First-principles data

crystal, space group, functional, remark, result, lab value
triclinic InCuSi2SbAs3, P1, r2SCAN, -, formation energy per atom -0.11 eV/atom, -
Ruddlesden-Popper CdCs2Cl4, -, "r2SCAN+rVV10 with independent particles and HSE06's gap, where absorption reaches 1 per μm", "by direct transitions alone, 0.54 eV above the indirect gap", photon energy at which the absorption coefficient reaches 1 μm⁻¹ 5.09 eV, -
hexagonal InNiTh, P-62m, r2SCAN, -, formation energy per atom -0.52 eV/atom, -
pyrite-type OsS2, Pa-3, r2SCAN, -, volumetric mass density 9.42 g/cc; energy above the convex hull of competing phases -496 meV per atom; E_coh 5.17 eV/atom, "density = 9.47 g/cm³ (cubic), cohesive energy = 5.11 eV per atom (heats of formation)"
tetragonal MgGeN2, I-42d, a fit to the RPA's screening (on r2SCAN's bands), -, inverse range of the dielectric screening 1.38 Å⁻¹, -
rhombohedral ZrHg2F6, R3, r2SCAN, -, formation energy per atom -2.74 eV/atom, -
Lu2RhIr, Fm-3m, anisotropic Eliashberg theory in r2SCAN, -, anisotropic Migdal–Eliashberg critical temperature T_c calculated with r²SCAN 0.0 K, -
trigonal PbK2F6, P31c, r2SCAN, -, hydrostatic piezoelectric coefficient d_h 31.2 pC/N; maximum shear-mode piezoelectric charge coefficient 9.1 pC/N; maximum thickness-shear electromechanical coupling coefficient k² 1.9 %, -
brannerite V2CdO6, -, r2SCAN, -, volumetric mass density 4.81 g/cc; energy above the convex hull of competing phases -12 meV per atom; E_coh 5.35 eV/atom, density = 4280 kg/m³
monoclinic La3Ge3I2, C2/m, r2SCAN+rVV10, -, spin polarization of the current (negative for minority spin) 0.0 %; rms Fermi velocity 3.58 10⁵ m/s; smallest principal plasma frequency 0.82 eV; ρ × λ 59.1 10⁻¹⁶ Ω m²; minimum ρλ over the transport axes 27.2 10⁻¹⁶ Ω m²; ρ_0λ along the worst transport axis 206.3 10⁻¹⁶ Ω m², -
tetragonal NaLiB2F8, P-4, r2SCAN+rVV10, -, volumetric mass density 1.83 g/cc; energy above the convex hull of competing phases 65 meV per atom; E_coh 5.01 eV/atom, -
rhombohedral WZnN2, R3m, r2SCAN+rVV10, -, volumetric mass density 11.04 g/cc; energy above the convex hull of competing phases 6 meV per atom; E_coh 5.41 eV/atom, -
orthorhombic Cs2TeS2, Cmc21, "r2SCAN+rVV10, at 0 K, by one route", -, P_s 37.6 μC/cm2, -
Li4ZnN2, R-3m, r2SCAN, -, volumetric mass density 2.81 g/cc; energy above the convex hull of competing phases -60 meV per atom; E_coh 2.96 eV/atom, -
monoclinic HgO2, C2/m, optB86b-vdW, -, magnetic moment per atom 0.00 μ_B/atom, -
B2C2O7, R32, r2SCAN, -, volumetric mass density 2.38 g/cc; energy above the convex hull of competing phases 95 meV per atom; E_coh 6.12 eV/atom, -